Computed values

When Mg<sub>3</sub>TeSe<sub>2</sub> in Immm is calculated with r2SCAN+rVV10, the bulk elastic modulus is 61 GPa.
When Gd<sub>3</sub>InO<sub>6</sub> in R-3 is calculated with r2SCAN+rVV10, the bulk elastic modulus is 151 GPa.
We ran r2SCAN on LiCeTiO<sub>4</sub> in P4/nmm and found that its bulk elastic modulus is 129 GPa.
We ran r2SCAN on K3Pt4Cd4 in I-43m and found that its bulk elastic modulus is 59 GPa.
When Nb<sub>4</sub>CrSi<sub>3</sub> in I4/mcm is calculated with PBEsol, the bulk elastic modulus is 213 GPa.
When CoTe6O13 in R-3 is calculated with r2SCAN+U, the bulk elastic modulus is 48 GPa.
When La<sub>4</sub>Te<sub>3</sub> in I-43d is calculated with r2SCAN+rVV10, the bulk elastic modulus is 63 GPa.
When MgCrP<sub>2</sub>O<sub>7</sub> in C2 is calculated with r2SCAN+U, the bulk elastic modulus is 121 GPa.
When CaPdIn<sub>2</sub> in Cmcm is calculated with r2SCAN, the bulk elastic modulus is 67 GPa.
We ran r2SCAN+rVV10 on BiSc3Te2 in Cmcm and found that its bulk elastic modulus is 68 GPa.
We ran r2SCAN+rVV10 on CdIn<sub>4</sub>As<sub>4</sub>Se in R3m and found that its bulk elastic modulus is 59 GPa.
We ran r2SCAN+rVV10 on Pr2Tb3Ga4 in Pnma and found that its bulk elastic modulus is 64 GPa.